| compound | symmetry | system | method | remark | conduction-band effective mass [m₀] |
|---|---|---|---|---|---|
| titanium orthosilicate | I4_1md, tetragonal | - | DFT-PBE | - | 2.00 |
| HgZn5S6 | Pm, monoclinic | at the lattice parameters of HgZn5Se6 | DFT (LDA) | - | 0.10 |
| ordered Mg0.5Zn0.5Al2O4 | F-43m, cubic | - | DFT-PBE | - | 0.35 |
| CdSnZnO3 | P4mm | - | PBEsol+D3(BJ) | doubtful: the gap is so narrow that the bands may be inverted | 0.33 |